Computed values

According to rev-vdW-DF2, GaAgSc₂ (P4/mmm) has a formation energy of -0.48 eV per atom. At the r²SCAN level, ScCsS₂ (P6₃/mmc) shows a formation energy of -2.00 eV per atom. At the DFT-LDA level, Pt₂TaS₅Te (Cm) (remark: doubtful: it includes the strain energy of another functional's geometry) shows a formation energy of -0.58 eV per atom. At the SCAN level, VTiS₂Te₂ (P6̄m2) (remark: doubtful: it includes the strain energy of another functional's geometry) shows a formation energy of -0.84 eV per atom. At the HSE level, AlGa₃AsSb₃ (Cm) shows a formation energy of -0.30 eV per atom. According to PET-MAD-S 1.6 (machine-learned potential), SnLaKF₆ (P3) has a formation energy of -3.49 eV per atom. At the optB86b-vdW level, Hf2TaN2 (R-3m) shows a formation energy of -1.31 eV per atom. According to SCAN+rVV10, Zr4MgSiC2 (P-6m2) (remark: doubtful: it includes the strain energy of another functional's geometry) has a formation energy of -0.71 eV per atom. According to RPA@r²SCAN, TiIr (Pm-3m) has a formation energy of -0.78 eV per atom. According to rVV10, Sc₂S₂BrI (Pmm2) has a formation energy of -1.98 eV per atom. At the LAK level, SnCuSbTe (R3m) (remark: doubtful: it includes the strain energy of another functional's geometry) shows a formation energy of -0.11 eV per atom. At the PET-OMAD-S (machine-learned potential) level, MoYN₃ (Cmcm) shows a formation energy of -1.04 eV per atom. At the PET-OMat-S (machine-learned potential) level, Al₂CuTi₃ (P2/m) shows a formation energy of -0.29 eV per atom. At the r²SCAN level, Na₂Rb₄AsP (P6̄m2) shows a formation energy of -0.41 eV per atom. According to SevenNet-l3i5 (machine-learned potential), WMoIrCu (Pmmm) has a formation energy of 0.05 eV per atom. At the vdW-DF2 level, BiLaCs₂Te₄ (P2/m) (remark: doubtful: it includes the strain energy of another functional's geometry) shows a formation energy of -1.16 eV per atom.